DFT results

Na2NiSe2 (Cmc2_1) by r2SCAN shifted to the HSE06 gap => RI (long-wavelength limit) 2.44, optical dielectric constant 5.95, real refractive index (589 nm) 2.73, Δn(λ → ∞) 0.542, 589 nm birefringence 0.740, photon energy at which the direct absorption coefficient reaches 1 μm⁻¹ 2.47 eV
YNi3ZnAl (P2/m) by r2SCAN meta-GGA => g(EF) 0.58 per eV per atom